Calculated properties

r²SCAN0 run on Rb4H3Cl in Pm-3m (remark: doubtful: it includes the strain energy of another functional's geometry) finished: energy of mixing from RbCl and RbH in the Fm-3m structure = 25.67 meV/atom
r2SCAN run on Rh₃Ru in Pm3̄m finished: calculated band gap = 0.0 eV
LDA run on F₆KRh in R3̄, at 15 GPa finished: density of states within about 0.2 eV of the Fermi level = 0.636 states/eV per atom, spin polarisation near the Fermi level = -94.11 %, largest spin moment on one atom = 1.067 μB
r2SCAN run on In5P3As2 in Imm2 (remark: without LO-TO splitting) finished: top optical phonon = 332 cm⁻¹